Computed values

BF₃ adsorbate on a substrate-free WS₂ monolayer, coverage 0.72 per nm², intact
functional: r²SCAN+rVV10
closest nonbonded contact between adsorbate B and surface S: 2.93 Å
largest B-F bond length change upon adsorption: 0.004 Å